First-principles data

trigonal HgMn5Se2Te4 in P3m1; GGA-PBEsol; highest spin magnetic moment among all atomic sites 4.346 μ_B
rhombohedral InGa2Al2P5 in R3m, at the lattice parameters of InGa2Al2As5; GGA-PBE; calculated smallest direct gap 0.546 eV